Calculated properties

Compound & System & Theory & Remark & net Ir gain per ALD cycle at a substrate temperature of 100 °C [atoms/nm²] \\
\hline
Ir(acac)(CO)2/purge/O2/purge/CH3OH/purge sequence for thermal ALD of Ir on Ir(111) & doses: 10 Pa for 2 s then 100 Pa for 10 s then 100 Pa for 10 s, with 5 s purges, acac: acetylacetonate & a mean-field microkinetic model on optB88-vdW//rev-vdW-DF2 (worse than guessing on published processes) & this model missed its lab check; the model has no sink for the precursor's carbon, so any that stays limits growth; no growth of Ir, with solid C favoured; that may be false, as this functional puts deposition too far uphill & 0.00 \\